Computed values

compound	symmetry	method	calculated band gap [eV]
Ni5AlAs	P4/mmm	PBEsol+DMFT	0.00
Y2HfO3	I4/mmm	revTPSS	0.00